Computed values

Crystal; Space group; Functional; Result
tetragonal TiTa2Ge2; P4/mbm; r²SCAN; "Ge 4p orbital occupancy per atom 3.0; centroid of the occupied Ge 4p PDOS (E_F = 0) -4.38 eV"
orthorhombic Ni3Al2Si; Cmmm; r²SCAN; volume per atom 11.5 Å^3/atom